DFT results

crystal  space group  case  theory  remark  result  measured
monoclinic S<sub>5</sub>Se<sub>3</sub>Sn<sub>2</sub>Zr<sub>2</sub>  #6  -  PET-OMAD-S+D3(BJ) (machine-learned potential)  -  atomic volume 21.9 Å3/atom  -
rhombohedral zinc metasilicate  #155  -  DFT-PBE  -  cell parameter a 4.970 angstrom; c-axis length 12.90 angstrom; ρ<sub>calc</sub> 5.109 g/cc; average nearest-neighbor distance ⟨d<sub>NN</sub>⟩ 1.853 angstrom; average nearest-neighbor distance around Zn (CN = 3) 1.967 angstrom  ZnSiO3 (amorphous): density 3.86 g/cm³ (glass)
TiZrNbN3  Fmm2  -  DFT-PBEsol  -  atomic volume 10.6 Å3/atom  -
trigonal Cd<sub>2</sub>SSe  #156  -  PET-MAD-S 1.6+D3(BJ) (machine-learned potential)  -  atomic volume 26.6 Å3/atom  -
rock-salt calcium monoselenide(110) slab  -  t<sub>film</sub> = 8.3 Å  PBE0@PBE  -  ionization energy 5.45 eV  -
rhombohedral GeSi(10-10) slab  #166  H-capped slab of thickness 4.6 Å  DFT (r2SCAN)  doubtful: it includes the strain energy of another functional's geometry  surface energy γ relative to the bulk crystal and gas-phase H<sub>2</sub> 0.336 J m⁻²  -
trigonal AlB<sub>2</sub>GaN<sub>4</sub>(11-20) slab  #156  t<sub>film</sub> = 5.7 Å  DFT-PBEsol  -  specific surface energy 0.59 J m⁻²  -
trigonal AsIIr  #156  two-dimensional structure, 1 monolayer  PBE+D3(BJ)  -  formation energy from the elements 0.11 eV atom⁻¹  -
Al5P2As3  R3m  (11-20) surface, 4.0 Å film  DFT (r2SCAN)  -  theoretical electronic band gap 2.46 eV  -
rhombohedral GaInNSb(11-20) slab  #160  t<sub>film</sub> = 3.9 Å  PET-OMat-S (machine-learned potential)  -  specific surface energy 0.22 J m⁻²  -
orthorhombic AuGe<sub>4</sub>K<sub>3</sub>  #59  -  HSE06@PBE  -  theoretical maximum gap around the Fermi energy 1.298 eV; theoretical HOMO-LUMO energy gap ΔE<sub>HL</sub> 1.298 eV  -
monoclinic Pb<sub>5</sub>Se<sub>3</sub>Te<sub>2</sub>(100) slab  #12  t<sub>film</sub> = 6.4 Å  DFT (LDA)  -  ionization energy 4.89 eV  -
monoclinic As<sub>2</sub>BaNi<sub>2</sub>  #12  -  DFT-PBE  -  density of states N(E) averaged over approximately E<sub>F</sub> ± 0.2 eV 0.731 states/eV per atom  -
trigonal HfSSe  #156  two-dimensional structure, N = 2 layers  optB88-vdW  doubtful  electron affinity χ 5.28 eV  -
monoclinic As<sub>6</sub>B<sub>5</sub>Ga  #8  neutral B monovacancy (VB) (site 3 of 5), vs. pure elements, 36 atoms/cell  MACE-MPA-0 (machine-learned potential)  -  formation energy E<sub>f</sub> 0.45 eV  -
tetragonal InN<sub>4</sub>ScY<sub>2</sub>  #139  neutral In monovacancy (VIn), supercell of 32 atoms  DFT (LDA)  doubtful  cell spin magnetic moment 0.000 μB; highest spin moment of any atom 0.000 μB  -